DFT results

Formula & Symmetry & Method & Modulus of elasticity in shear [GPa] & Elastic modulus (E) [GPa] & observed \\
\hline
Ca$_{4}$MnO$_{8}$Ti & P$\bar{1}$, No. 2 & r²SCAN+U & 67 & 176 & - \\
huntite-type B4CeFe3O12 & - & r²SCAN+U & 57 & 154 & - \\
Tb2FeC4 & Ibam, No. 72 & r2SCAN & 69 & 180 & - \\
wurtzite ClLi & - & r2SCAN & 9 & 25 & ClLi (NaCl structure, Fm-3m): shear modulus 19.23 GPa (polycrystal, 298 K, Voigt-Reuss-Hill average of single-crystal constants, from single-crystal elastic constants), Young's modulus 47.97 GPa (polycrystal, 298 K, Voigt-Reuss-Hill average of single-crystal constants, from single-crystal elastic constants) \\